Simulation summary

Calculations on the gas-phase reaction Ru(cyclo[CHCHCHCHN])(EtCp) + Si(OH)4 → Ru(OSi(OH)3)(EtCp) + cyclo[CHCHCHCHNH] (second reactant: a molecular model of a silanol, in a model with no Si-H; surface modeled: silica) with ωB97X-D3(BJ) yield a Ru-N distance (reacting bond in the first reactant) of 2.18 Å, a Ru-N Mayer bond order (reacting bond in the first reactant) of 0.42, a Hirshfeld charge on the Ru in the first reactant of 0.31 e, a H-O distance (reacting bond in the second reactant) of 0.96 Å and a H-O Mayer bond order (reacting bond in the second reactant) of 0.94.
With r2SCAN, we obtain for a pair of substitutional ruthenium (replacing copper) and interstitial nitrogen atoms in copper (Fm3̄m, No. 225) (108 atoms in the defect-free supercell) a Ru-N distance (in the most stable configuration found) of 1.86 Å.
Calculations on the gas-phase protolysis Ru(EtCp)2 + N2H4 → Ru(NH2NH)(EtCp) + EtCpH (EtCpH: 1-ethylcyclopentadiene) with ωB97X-D3(BJ) yield a Ru-N distance (new bond in the first product) of 1.89 Å, a Ru-N Mayer bond order (new bond in the first product) of 1.02, a Hirshfeld charge on the Ru in the first product of 0.26 e, a H-C distance (new bond in the second product) of 1.11 Å and a H-C Mayer bond order (new bond in the second product) of 0.92.
Calculations on the gas-phase protolysis Ru(EtCp)(dmpd) + N2H4 → Ru(NH2NH)(EtCp) + Hdmpd (Hdmpd: 2,4-dimethyl-1,3-pentadiene, dmpd: 2,4-dimethylpentadienyl) with ωB97X-D3(BJ) yield a Ru-N distance (new bond in the first product) of 1.89 Å, a Ru-N Mayer bond order (new bond in the first product) of 1.02, a Hirshfeld charge on the Ru in the first product of 0.26 e, a H-C distance (new bond in the second product) of 1.10 Å and a H-C Mayer bond order (new bond in the second product) of 0.96.
Calculations on gaseous Ru(NMe2) (name: (dimethylamido)ruthenium) with ωB97X-D3(BJ) yield a Ru-N distance of 1.889 Å.
Calculations on the gas-phase reaction Ru(C2H5)Cp(CO)2 + Si(NH2)4 → Ru(NH2)Cp(CO)2 + Si(NH2)3(CH2CH3) (second reactant: a molecular model of an amino group; surface modeled: silicon nitride) with ωB97X-D3(BJ) yield a Ru-N distance (new bond in the first product) of 2.08 Å, a Ru-N Mayer bond order (new bond in the first product) of 0.93, a Hirshfeld charge on the Ru in the first product of 0.37 e, a Si-C distance (new bond in the second product) of 1.87 Å, a Si-C Mayer bond order (new bond in the second product) of 1.07 and a Hirshfeld charge on the Si in the second product of 0.44 e.
With ωB97X-D3(BJ), we obtain for the reactant complex of the gas-phase reaction Ru(cyclo[CHCHCHCHN])(EtCp) + Si(OH)(NH2)3 → Ru(OSi(NH2)3)(EtCp) + cyclo[CHCHCHCHNH] (singlet; second reactant: a molecular model of a silanol on nitride; surface modeled: silicon nitride) a Ru-N distance (bond that the reaction breaks) of 2.17 Å, a Ru-N Mayer bond order (bond that the reaction breaks) of 0.39, a H-O distance (bond that the reaction breaks) of 0.98 Å, a H-O Mayer bond order (bond that the reaction breaks) of 0.92, a Ru-O distance (bond that the reaction forms) of 4.14 Å and a Ru-O Mayer bond order (bond that the reaction forms) of 0.00.
Calculations on the gas-phase reaction Ru(cyclo[CHCHCHCHN])(EtCp) + Si(NH2)4 → Ru(EtCp)(NH2) + Si(NH2)3(cyclo[NCHCHCHCH]) (second reactant: a molecular model of an amino group; surface modeled: silicon nitride) with ωB97X-D3(BJ) yield a Ru-N distance (reacting bond in the first reactant) of 2.18 Å, a Ru-N Mayer bond order (reacting bond in the first reactant) of 0.42, a Hirshfeld charge on the Ru in the first reactant of 0.31 e, a Si-N distance (reacting bond in the second reactant) of 1.72 Å, a Si-N Mayer bond order (reacting bond in the second reactant) of 1.18 and a Hirshfeld charge on the Si in the second reactant of 0.46 e.
With ωB97X-D3(BJ), we obtain for the reactant complex of the gas-phase reaction Ru(cyclo[CHCHCHCHN])(EtCp) + Si(OH)4 → Ru(OSi(OH)3)(EtCp) + cyclo[CHCHCHCHNH] (singlet; second reactant: a molecular model of a silanol, in a model with no Si-H; surface modeled: silica) a Ru-N distance (bond that the reaction breaks) of 2.17 Å, a Ru-N Mayer bond order (bond that the reaction breaks) of 0.39, a H-O distance (bond that the reaction breaks) of 0.99 Å, a H-O Mayer bond order (bond that the reaction breaks) of 0.91, a Ru-O distance (bond that the reaction forms) of 4.05 Å and a Ru-O Mayer bond order (bond that the reaction forms) of 0.00.
Calculations on gaseous Ru(NMe2)2 (name: bis(dimethylamido)ruthenium) with ωB97X-D3(BJ) yield a Ru-N distance (center to ligand) of 1.870 Å and a N-Ru-N angle of 129 degrees.